formula	symmetry	system	method	remark	result
Mg9Zn2CdO12	C2/m	-	GGA-PBEsol	doubtful: it includes the strain energy of another functional's geometry	formation energy -2.36 eV/atom
copper(II) oxide (CuO)	-	(101)-oriented film, approx. thickness 8 Å, Se instead of the outermost O	GGA-PBEsol	-	net magnetic moment 0.04 μB/atom
MgZnCl₄	P2/m, No. 10	two-dimensional structure, 2-layer	PBE+D3(BJ)	-	mean distance to the nearest neighbour 2.481 Å; height between the outermost atoms 8.635 Å; mean spacing of the layers 5.858 Å
Sn2Si3	R3m	P substituting for Si (site 4 of 6), 16.7% P	GGA-PBEsol	-	density of states within about 0.4 eV of the Fermi level 0.343 states/eV per atom